Calculated properties

YGa2AlAs4 (space group Pm); DFT (LDA); mean distance from the As site to its first shell of neighbours 2.510 Å
monoclinic ordered As2S1.5Te1.5 (space group C2/m); r2SCAN+rVV10; mean distance from the As site to its first shell of neighbours 2.670 Å
monoclinic Al3 As2 B3 N4 (space group Cm); DFT (LDA); mean distance from the As site to its first shell of neighbours 1.958 Å
HfMoAs2O2 (space group C2/m); DFT (r2SCAN); mean distance from the As site to its first shell of neighbours 2.524 Å
monoclinic As2 Se1 Te2 (space group C2/m); PBE+D3(BJ); mean distance from the As site to its first shell of neighbours 2.758 Å
Al2AsBr (space group Cm); PBE+D3(BJ); mean distance from the As site to its first shell of neighbours 2.434 Å
monoclinic As2 S1 Te2 (space group Cm); r2SCAN+D3(BJ); mean distance from the As site to its first shell of neighbours 2.698 Å